CaIr2O6 (space group P-31m) / DFT (PBE) / crystal density: 7.25 g/cc / E<sub>coh</sub>: 5.19 eV atom⁻¹
LuNpN2 (space group R-3m) / DFT (r2SCAN) / formation energy per atom: -1.78 eV atom⁻¹
orthorhombic iron monosulfide (space group Pnma, No. 62) / DFT (r2SCAN) / crystal density: 3.79 g/cc / ΔE vs. competing phases: 45 meV atom⁻¹ / E<sub>coh</sub>: 4.31 eV atom⁻¹ / DOS(E<sub>F</sub>): 0.51 per eV per atom; vs experimental value: FeS (NiAs type, P63/mmc): cohesive energy = 4.14 eV per atom; FeS (hexagonal): density = 4740 kg/m³, or 4.74 g/cm³ (298 K)
triclinic CsLiZn<sub>2</sub>Br<sub>6</sub> (space group P1, No. 1) / r²SCAN+rVV10 / elastic shear modulus: 7.7 GPa / E: 20 GPa